Calculated properties

With r2SCAN meta-GGA, we obtain for CoNi [C2/m] a shortest distance from Ni to another atom of 2.440 Å.
Calculations on TiNi₃ [P2₁/m] with r2SCAN meta-GGA yield a shortest distance from Ni to another atom of 2.466 Å.